DFT results

r²SCAN+rVV10 predicts that EtI adsorbed on amorphous HfO2 with 6.7 OH per nm² (undissociated, 0.84 molecules/nm²) (remark: one small patch, and a learned potential made the glass) has a shortest bond from adsorbate I to surface Hf of 3.52 Å, a largest change in I-C bond length on adsorption of 0.017 Å, a largest change in C-H bond length on adsorption of 0.006 Å and a largest change in C-C bond length on adsorption of -0.003 Å.